Within AM05, CsCl-type PdIn is found to have a cell volume per atom of 17.0 Å³ per atom.
Within r²SCAN, tetragonal Hf2AgCu (P4mm, tetragonal) is found to have a lowest zone-centre optic mode frequency (negative when imaginary) of 114.5 cm^-1.
FeCuN (P4/nmm) was studied in PBEsol+SOC, where its total magnetic moment per atom equals 0.66 μB per atom.
Within r²SCAN, tetragonal BSi2As (I-42d, tetragonal) (biaxially strained by -0.75% in the (001) plane) is found to have a cell volume per atom of 16.1 Å³ per atom.